Computed values

AgZnGaTe3 (Cm) / r²SCAN / formation energy: -0.40 eV atom⁻¹